First-principles data

According to r2SCAN with HSE06 band edges, a native Rb interstitial in Rb2PdF6 (Fm-3m, #225) (in the growth environment that most promotes this defect) (remark: further charges may be stable) has a formation energy with Fermi level in mid gap of -0.02 eV. According to r2SCAN with HSE06 band edges, Sn on Nb's site in Ba6SnNb4O18 (R-3m) (site 6c at 0 0 0.28, in the growth that favours it most) has a formation energy with Fermi level in mid gap of -0.05 eV. According to r2SCAN with HSE06 band edges, substitutional N on the O site in Hf3GeO8 (I-42m, #121) (8i, frac. coords. 0.21 0.21 0.41, growth conditions minimizing the defect's E_form) has a formation energy with Fermi level in mid gap of 1.96 eV. According to r2SCAN with HSE06 band edges, F on S's site in Nd2Ti2O5S2 (I4/mmm) (in the growth that favours it most) (remark: further charges may be stable) has a formation energy with Fermi level in mid gap of -0.42 eV. At the r2SCAN with HSE06 band edges level, a missing C atom in Al6C3N2 (R-3m, #166) (Wyckoff position 6c at (0, 0, 0.13), growth conditions giving the defect its lowest formation energy) (remark: further charges may be stable) shows a formation energy with Fermi level in mid gap of 0.13 eV. At the r2SCAN with HSE06 band edges level, Mg on In's site in In(SeO3)(OH) (P-1) (site 2i at 0.31 0.69 0.49, in the growth that favours it most) (remark: further charges may be stable) shows a formation energy with Fermi level in mid gap of 0.40 eV. At the r2SCAN with HSE06 band edges level, V on Pd's site in Ca2PdO4 (Pbam) (in equilibrium with the phases into which the crystal would decompose) (remark: further charges may be stable) shows a formation energy with Fermi level in mid gap of 1.41 eV. At the r2SCAN+rVV10 with HSE06 band edges level, Fe on Ge's site in Ge4SeS3 (P-1) (site 2i at 0.38 0.25 0.88, in the growth that favours it most) (remark: further charges may be stable) shows a formation energy with Fermi level in mid gap of 0.88 eV. According to r2SCAN with HSE06 band edges, a native Ti interstitial in Ba4Ti3O10 (Fmm2, #42) (in the growth environment that most promotes this defect) (remark: further charges may be stable) has a formation energy with Fermi level in mid gap of -2.15 eV. According to r2SCAN+rVV10 with HSE06 band edges, a native Cd interstitial in ordered Mg0.25Cd0.75Te (P-43m, #215) (in the growth environment that most promotes this defect) (remark: further charges may be stable) has a formation energy with Fermi level in mid gap of 0.98 eV. At the r2SCAN with HSE06 band edges level, substitutional Mn on the Si site in HP2-silicon(IV) sulfide (4e site, x = 0.2, y = 0.13, z = 0.66, in the growth limit that most favours the defect) (remark: further charges may be stable) shows a formation energy with Fermi level in mid gap of 1.19 eV. According to r2SCAN with HSE06 band edges, Mg on Ga's site in SrGa2Si2O8 (P21/c) (site 4e at 0.43 0.07 0.73, in the growth that favours it most) has a formation energy with Fermi level in mid gap of 0.88 eV. According to r2SCAN with HSE06 band edges, substitutional Mg on the Sc site in CaSc2TiO6 (R3, #146) (Wyckoff position 3a at (0, 0, 0.72), chemical potentials most favourable to the defect) (remark: further charges may be stable) has a formation energy with Fermi level in mid gap of -0.02 eV. At the r2SCAN with HSE06 band edges level, O on F's site in Y(SeO3)F (P21/m) (in the growth that favours it most) shows a formation energy with Fermi level in mid gap of 0.78 eV. According to r2SCAN+rVV10 with HSE06 band edges, a Br-on-N antisite in α-titanium nitride bromide (in equilibrium with the host's decomposition products) (remark: further charges may be stable) has a formation energy with Fermi level in mid gap of 0.75 eV. At the r2SCAN with HSE06 band edges level, substitutional W on the Ta site in GeTa2O6 (Cc, #9) (Wyckoff position 4a at (0.33, 0.25, 0.03), chemical potentials most favourable to the defect) shows a formation energy with Fermi level in mid gap of 0.44 eV. At the r2SCAN with HSE06 band edges level, substitutional Gd on the Sr site in SrCuAs (P63/mmc, #194) (in the growth environment that most promotes this defect) (remark: further charges may be stable) shows a formation energy with Fermi level in mid gap of 1.06 eV. At the r2SCAN with HSE06 band edges level, substitutional La on the Ba site in Ba5Ta4O15 (P-3m1, #164) (2d site at (1/3, 2/3, 0.21), at the chemical potential limit minimizing the defect formation energy) (remark: further charges may be stable) shows a formation energy with Fermi level in mid gap of -1.63 eV. At the r2SCAN with HSE06 band edges level, substitutional Mn on the Ca site in ordered Sr0.5Ca1.5Ge (Pmc21, #26) (Wyckoff position 2a at (0, 0.33, 0.37), chemical potentials most favourable to the defect) shows a formation energy with Fermi level in mid gap of 0.71 eV. At the r2SCAN+rVV10 with HSE06 band edges level, substitutional Mn on the Ga site in chalcopyrite silver gallium ditelluride (in the growth environment that most promotes this defect) (remark: further charges may be stable) shows a formation energy with Fermi level in mid gap of 0.13 eV. At the r2SCAN with HSE06 band edges level, Tl on Li's site in Li5TlO4 (P42/nmc) (site 8f at 0.12 0.88 0.25, in the growth that favours it most) (remark: further charges may be stable) shows a formation energy with Fermi level in mid gap of 0.47 eV. At the r2SCAN with HSE06 band edges level, substitutional N on the O site in La2Zn2O5 (Pnma, #62) (Wyckoff position 4c at (0.4, 0.25, 0.88), growth conditions giving the defect its lowest formation energy) (remark: further charges may be stable) shows a formation energy with Fermi level in mid gap of 1.60 eV. According to r2SCAN with HSE06 band edges, a Mg-on-Ga antisite in MgGaF5 (C2221, #20) (in the growth environment that most promotes this defect) (remark: further charges may be stable) has a formation energy with Fermi level in mid gap of -0.04 eV. According to r2SCAN with HSE06 band edges, a native Ba interstitial in Ba3Ti2O7 (Fmm2, #42) (in the growth environment that most promotes this defect) (remark: further charges may be stable) has a formation energy with Fermi level in mid gap of 2.21 eV.